{"compound": "3C-SiC (F-43m) with Ga on 0.926% of the Si sites (4.5×10²⁰ cm⁻³)", "system": "periodic array of neutral dopants, at the undoped r2SCAN lattice, no spin-orbit coupling", "method": "r2SCAN", "remark": "not checked against measurements", "hole–dopant scattering potential (rms matrix element × cell volume) for states 0.48 Å⁻¹ apart and 0.05 eV from the band edge [eV Å³]": 71}